Simulation summary

1. TiRhCoTl [I-4m2], on the lattice of TiRhCoCd: DFT-PBEsol bulk modulus 228 GPa
2. intermetallic Sc3Rh2Ag3 [P-62m, No. 189]: DFT-PBEsol bulk modulus 111 GPa
3. intermetallic LiVPtZn [F-43m, No. 216], lattice fixed to that of LiNbPtZn: DFT-PBEsol bulk modulus 103 GPa
4. In2Al4As5P [P3m1, No. 156]: SOGGA bulk modulus 70 GPa
5. ordered Mg1.5Hg0.5Ag [P4/mmm, No. 123]: SevenNet-0 (machine-learned potential) bulk modulus 54 GPa
6. intermetallic Pd5Al [Cmmm, No. 65]: EAM (force field) bulk modulus 162 GPa
7. zinc yttrium tin nitride (ZnY2SnN4) [I-42m, No. 121]: DFT-PBEsol bulk modulus 122 GPa
8. ordered BeCl1.5I0.5 [Cm, No. 8]: MACE-MPA-0+D3(BJ) (machine-learned potential) bulk modulus 9 GPa
9. intermetallic Ca2PtCuAl4 [Amm2, No. 38], lattice fixed to that of Ba2PtCuAl4: DFT-r2SCAN bulk modulus 18 GPa
10. Ti4PbSiC2 [P-6m2, No. 187]: PET-OMAD-S (machine-learned potential) bulk modulus 142 GPa
11. lithium zirconium bromide (Li2ZrBr6) [P-31m, No. 162]: MACE-MPA-0+D3(BJ) (machine-learned potential) bulk modulus 19 GPa
12. ScAlO3 [P21/m]: MACE-MPA-0 (machine-learned potential) bulk modulus 141 GPa [experimental value: ScAlO3 (orthorhombic perovskite, Pnma): bulk modulus = 218 GPa (298 K)]
13. chromium cadmium carbide (Cr2CdC) [R3m, No. 160], lattice fixed to that of Cr2AlC: MACE-MPA-0 (machine-learned potential) bulk modulus 309 GPa
14. intermetallic Ti2Ir3Ru3 [P-3m1, No. 164]: DFT-r2SCAN bulk modulus 278 GPa
15. intermetallic VCuIn2 [P4/mmm, No. 123]: DFT-PBEsol bulk modulus 119 GPa
16. intermetallic Nb10Ga7 [P-31m, No. 162]: DFT-PBEsol bulk modulus 174 GPa